Calculated properties

[r2SCAN+rVV10] Cd2ZnTe2Se [Cmc21], neutral Se vacancy: change of the net moment by a vacancy = 0.00 μB
[HSE06] Ag2C2O6Zn [R-3, No. 148], neutral oxygen monovacancy (V_{O}): change of the net moment by a vacancy = 0.00 μB